r²SCAN gives monoclinic Bi2TlRbS4 (P2/m) a greatest mass of either carrier in any direction of 0.55 mₑ.